Within r2SCAN, tetragonal Hf$_{3}$Co$_{2}$Au$_{3}$ (P4/mmm) is found to have a calculated bandgap of 0.0 eV.
Within HSE06, orthorhombic Al$_{2}$SnO$_{4}$ (Ama2) is found to have a calculated bandgap of 4.7 eV.
orthorhombic Sr$_{2}$CdAs$_{2}$ (Cmc2$_{1}$) was studied in HSE06+D3, where its calculated bandgap equals 1.4 eV.
SrSiTeO6 (P312) was studied in HSE06, where its calculated bandgap equals 5.6 eV.